Simulation summary

* clean (100)-oriented TiN surface, reaction [C3H3N2]* + Ru(tmm)(CO)3 → [C3H3N2]Ru(tmm)(CO)2* + CO (Ru(tmm)(CO)3 = tricarbonyl(trimethylenemethane)ruthenium) at a full inhibitor layer of imidazole (bound by imidazole → C3H3N2* + ½ H2; 3.9 per nm²), less one molecule per cell,, lateral cell area: 1.78 nm²: r2SCAN+rVV10 (remark: not checked against measurements; an unconfirmed saddle) transition-state energy (relative to the separated reactants) 0.03 eV, activation barrier (from the adsorbed state) 1.32 eV
* amorphous HfO2 surface bearing 6.7 OH groups per nm², reaction O-[C2H6ClSi]* + Hf(NMe2)4 → O-Hf(NMe2)3* + [C2H6ClSi]NMe2 (Hf(NMe2)4 = tetrakis(dimethylamido)hafnium) at a full inhibitor layer of dichlorodimethylsilane (bound by SiMe2Cl2 + H* → SiC2H6Cl* + HCl; 3.3 per nm²), lateral cell area: 1.19 nm²: rev-vdW-DF2//r2SCAN+rVV10 (remark: not checked against measurements; one patch of a glass that a learned potential made) reaction energy (from the separated reactants to the adsorbed products) 1.11 eV
* Si(100)-(2×1), with one H on each dimer atom, carrying the product of Mo(cht)(CO)3 → Mo(cht)(CO)2* + CO, H2 adsorbed, lateral cell area: 1.18 nm²: optB88-vdW//r2SCAN+rVV10 (remark: not checked against measurements) molecular adsorption energy (negative if bound) -0.08 eV
* amorphous Al2O3 surface bearing 7.2 OH groups per nm², reaction O-H* + SiMe2Cl2 → O-SiMe2Cl* + HCl (SiMe2Cl2 = dichlorodimethylsilane), lateral cell area: 1.11 nm²: rev-vdW-DF2//r2SCAN+rVV10 (remark: r2SCAN+rVV10 missed its lab check on barriers; a lower path may exist; an adduct forms first, over the path's highest saddle; one patch of a glass that a learned potential made; the slab has a lower form) transition-state energy (relative to the separated reactants, after an earlier step) -0.77 eV, transition-state energy of an earlier step on adsorption (relative to the separated reactants) -0.15 eV
* amorphous SiO2 with 4.1 OH per nm², functionalized through O-H* + Ru(cymene)(chd) → O-Ru(cymene)(chd·H)*, chd = cyclohexadiene, reaction Ru(cymene)(chd·H)* + H2 → Ru(chd·H)(H2)* + cymene (with further changes of bonds), 1.45 nm² surface unit cell, gas-phase pressure of 10 Pa: transition-state theory on rev-vdW-DF2//r2SCAN+rVV10 (remark: not checked against measurements; a lower path may exist; one patch of a glass that a learned potential made; other bonds change too; the precursor's own reaction is doubtful; the saddle covers only part of the step; the slab has a lower form; with estimated vibrations) log10 of the net rate per site in s⁻¹, ignoring competing reactions (150 °C) -10.1, log10 of the net rate per site in s⁻¹, ignoring competing reactions (250 °C) -7.3, log10 of the net rate per site in s⁻¹, ignoring competing reactions (350 °C) -5.4, log10 of the net rate per site in s⁻¹, ignoring competing reactions (450 °C) -4.0
* hydroxylated hexagonal La2O3(0001) slab with a surface OH concentration of 10.0 nm⁻², reaction [C6H6N]* + Ru(EtCp)2 → EtCp* + [C6H6N]Ru(EtCp) (Ru(EtCp)2 = bis(ethylcyclopentadienyl)ruthenium) at a full inhibitor layer of aniline (bound by aniline + OH* → C6H6N* + H2O; 3.3 per nm²), 1.20 nm² surface unit cell, gas-phase pressure of 10 Pa: transition-state theory on optB88-vdW//r2SCAN+rVV10 (remark: not checked against measurements; from a constrained structure, not a true saddle; the final products' energy is unknown; the slab has a lower form; the surface has many forms, and lower ones may exist; with estimated vibrations) log10 of the net rate per site in s⁻¹, ignoring competing reactions (150 °C) -55.6, log10 of the net rate per site in s⁻¹, ignoring competing reactions (250 °C) -45.3, log10 of the net rate per site in s⁻¹, ignoring competing reactions (350 °C) -38.3
* Ru(0001), with a quarter layer of O in hcp hollows (2×2), reaction Hf(NMe2)4 → C8H23HfN4* + H* (by C-H scission, on the surface's metal atoms; Hf(NMe2)4 = tetrakis(dimethylamido)hafnium) at a full inhibitor layer of (dimethylamino)trimethylsilane (bound by SiMe3(NMe2) → SiC3H9* + C2H6N*; 1.1 per nm²), less one molecule per cell,, 1.76 nm² cell: optB88-vdW//r2SCAN+rVV10 (remark: not checked against measurements) transition-state energy (relative to the separated reactants) -1.85 eV, activation barrier (from the adsorbed state) 0.79 eV, shift of the transition-state energy by the inhibitor (inhibited less uninhibited surface, each at its best site) 0.22 eV, reaction energy (from the separated reactants to the adsorbed products) -2.65 eV
* bare Cu(110) slab, tricarbonyl(trimethylenemethane)ruthenium adsorbed on a full inhibitor layer of aniline (bound by aniline → C6H6N* + ½ H2; 3.7 per nm²), lateral cell area: 1.08 nm²: optB88-vdW//r2SCAN+rVV10 (remark: not checked against measurements) molecular adsorption energy (negative if bound) -0.76 eV
* clean (110)-oriented NiAl surface, reaction Hf(OtBu)4 → C16H35HfO4* + H* (by C-H scission; Hf(OtBu)4 = tetrakis(tert-butoxo)hafnium), 0.92 nm² surface unit cell, gas-phase pressure of 10 Pa: transition-state theory on rev-vdW-DF2//r2SCAN+rVV10 (remark: this method missed its lab check on sticking probabilities; crowded by its periodic images) Arrhenius activation energy of the reaction from the adsorbed state (250 °C) 0.82 eV, log10 of the rate constant of the reaction from the adsorbed state in s⁻¹ (250 °C) 4.9, log10 of the reverse rate constant in s⁻¹ (250 °C) 10.9, log10 of the reaction probability per collision (250 °C) -5.2
* rutile SnO2(110) with 4.7 nm⁻² terminal OH and 4.7 nm⁻² bridging OH, reaction O-H* + Ru(EtCp)2 → O-Ru(EtCp)* + EtCpH (Ru(EtCp)2 = bis(ethylcyclopentadienyl)ruthenium), 1.29 nm² surface unit cell, gas-phase pressure of 10 Pa: transition-state theory on r2SCAN+rVV10 (remark: this method missed its lab check on sticking probabilities; an electron probably moves on adsorption; sensitive to the slab's thickness) Arrhenius activation energy of the reaction from the adsorbed state (250 °C) 2.08 eV, log10 of the prefactor of the reaction from the adsorbed state in s⁻¹ (250 °C) 13.5, log10 of the rate constant of the reaction from the adsorbed state in s⁻¹ (250 °C) -6.6
* Si0.5Ge0.5(100)-2×1 surface with one hydrogen atom bonded to each end of every dimer, reaction Ge-H* + PH2(tBu) → Ge-PH2* + isobutane (PH2(tBu) = (tert-butyl)phosphine), lateral cell area: 1.22 nm²: r2SCAN+rVV10 (remark: not checked against measurements; one random arrangement of the alloy) reaction energy (from the separated reactants to the adsorbed products) -1.00 eV, reaction energy (from the separated reactants to the separated products) -0.81 eV, desorption energy of the gaseous product 0.19 eV
* bare W(110) slab, HfCl4 adsorbed on a full inhibitor layer of aniline (bound by aniline → C6H6N* + ½ H2; 2.7 per nm²), 1.48 nm² surface unit cell, gas-phase pressure of 10 Pa: transition-state theory on r2SCAN+rVV10 (remark: not checked against measurements; with estimated vibrations) log10 of the equilibrium fractional coverage by the intact molecule, ignoring reactions (250 °C) -7.4
* wurtzite CoO(0001) with 5.7 bridging OH per nm² (a model of cobalt's native oxide), reaction [C4H9S]* + HfCl4 → Cl* + [C4H9S]HfCl3 at a full inhibitor layer of butanethiol (bound by BuSH + OH* → C4H9S* + H2O; 5.7 per nm²), less one molecule per cell,, 1.40 nm² cell, gas at 10 Pa: transition-state theory on optB88-vdW//r2SCAN+rVV10 (remark: not checked against measurements; from a constrained structure, not a true saddle; the constraint may raise the top; the products lie above the transition state; this method nearly closes the oxide's gap; with estimated vibrations) log10 of the net rate per site in s⁻¹, ignoring competing reactions (350 °C) -5.5
* a-MoO3 with 4.1 OH/nm² (Mo native oxide model), HfCl4 adsorbed on a full inhibitor layer of bis(dimethylamino)dimethylsilane (bound by SiMe2(NMe2)2 + H* → SiC4H12N* + C2H7N; 2.0 per nm²), 1.46 nm² surface unit cell, gas-phase pressure of 10 Pa: transition-state theory on rev-vdW-DF2//r2SCAN+rVV10 (remark: not checked against measurements; one patch of a glass that a learned potential made; with estimated vibrations) log10 of the equilibrium fractional coverage by the intact molecule, ignoring reactions (250 °C) -5.2
* (2×1)-O/Mo(110) with 1/2 ML of O at 3-fold sites, reaction Hf(NMe2)4 → C8H23HfN4* + H* (by C-H scission, on the surface's metal atoms; Hf(NMe2)4 = tetrakis(dimethylamido)hafnium) at a full inhibitor layer of butanethiol (bound by BuSH → C4H9S* + ½ H2; 5.0 per nm²), 1.82 nm² surface unit cell, gas-phase pressure of 10 Pa: transition-state theory on optB88-vdW//r2SCAN+rVV10 (remark: not checked against measurements; a higher saddle may lie on the way; a product has no bond to the surface, and might desorb; an unconfirmed saddle; its electronic state is in doubt; with estimated vibrations) log10 of the net rate per site in s⁻¹, ignoring competing reactions (150 °C) -41.4, log10 of the net rate per site in s⁻¹, ignoring competing reactions (250 °C) -34.9, log10 of the net rate per site in s⁻¹, ignoring competing reactions (350 °C) -30.5
* amorphous Si3N4 film surface with NH2 and NH site densities of 4.3 and 4.3 nm⁻², respectively, bis(cyclopentadienyl)dihydridomolybdenum adsorbed on a full inhibitor layer of acetic acid (bound by AcOH + NH2* → C2H3O2* + NH3; 4.3 per nm²), lateral cell area: 1.16 nm²: transition-state theory on HSE06-D3(BJ)//r2SCAN+rVV10 (remark: not checked against measurements; one patch of a glass that a learned potential made; the slab has a lower form; with estimated vibrations) Arrhenius activation energy of molecular desorption (250 °C) 0.79 eV, log10 of the rate constant of molecular desorption in s⁻¹ (150 °C) 7.6, log10 of the rate constant of molecular desorption in s⁻¹ (250 °C) 9.4, log10 of the rate constant of molecular desorption in s⁻¹ (350 °C) 10.6
* hydroxylated wurtzite ZnO(0001), with 5.6 bridging OH per nm², MoF6 adsorbed, 1.08 nm² cell, gas at 10 Pa: transition-state theory on r2SCAN+rVV10 (remark: not checked against measurements; includes a rearrangement of the surface; the polar slab has an unscreened field) log10 of the equilibrium fractional coverage by the intact molecule, ignoring reactions (250 °C) 0.0
* clean TiSi2(001) with the C54 structure, reaction C5H4N* + H2 → pyridine + H* at a full inhibitor layer of pyridine (bound by pyridine → C5H4N* + H*; 3.8 per nm²), 1.57 nm² surface unit cell, gas-phase pressure of 10 Pa: transition-state theory on r2SCAN+rVV10 (remark: this method missed its lab check on layers' densities and losses; a higher saddle may lie on the way; may be too slow, as its settled product isn't used; other bonds change too; the slab has a lower form) Arrhenius activation energy of the reaction from the adsorbed state (250 °C) 1.33 eV, log10 of the prefactor of the reaction from the adsorbed state in s⁻¹ (250 °C) 13.0, log10 of the rate constant of the reaction from the adsorbed state in s⁻¹ (250 °C) 0.2, log10 of the reverse rate constant in s⁻¹ (250 °C) 6.3, log10 of the reaction probability per collision (250 °C) -15.6
* bare NiSi(010), in the setting Pnma, whose b is the shortest axis, reaction [C4H9S]* + Ru(EtCp)2 → EtCp* + [C4H9S]Ru(EtCp) (Ru(EtCp)2 = bis(ethylcyclopentadienyl)ruthenium) at a full inhibitor layer of butanethiol (bound by BuSH → C4H9S* + H*; 4.4 per nm²), less one molecule per cell,, 1.13 nm² cell, gas at 10 Pa: transition-state theory on optB88-vdW//r2SCAN+rVV10 (remark: not checked against measurements; from a constrained structure, not a true saddle; the reference layer relaxed to a lower form; the slab has a lower form; with estimated vibrations) Arrhenius activation energy of the reaction from the adsorbed state (250 °C) 3.44 eV, log10 of the rate constant of the reaction from the adsorbed state in s⁻¹ (250 °C) -20.1, log10 of the reaction probability per collision (250 °C) -31.3
* Ge(100)-2×1:H, with a single H on every dimer atom, reaction Ge-H* + MoOCl4 → Ge-MoOCl3* + HCl, lateral cell area: 1.28 nm²: r2SCAN+rVV10 (remark: this method missed its lab check on barriers; an electron probably moves on adsorption; the path was followed in a higher electronic state) activation barrier (from the adsorbed state) 1.00 eV